First-principles data

1. Nb9SeS8 [Cc], middle pair: SCAN+rVV10 (remark: doubtful: it includes the strain energy of another functional's geometry) defect pairing energy (negative when pairing is favourable) 0.029 eV
2. Ti7WSn2C4P2 [Cm], close pair: HISS (remark: doubtful: it includes the strain energy of another functional's geometry) defect pairing energy (negative when pairing is favourable) -0.070 eV